O vacancy near the interface of SiO2-on-Si(001) (structure model 2), 1.4 Å into the Si from interface 1, total charge 0, reaction: Si-Si + NH3 → Si-NH2 + H-Si | r2SCAN+rVV10 (remark: one path at one site in one model; the bonds that change differ from those named; may include a change elsewhere in the stack; not checked against measurements) | energy change from the isolated neutral site and gaseous NH3 to the initial state: -0.36 eV | ETS − E(site⁰) − E(NH3, gas): 0.80 eV | energy of the final state with respect to the neutral site plus free NH3: -0.01 eV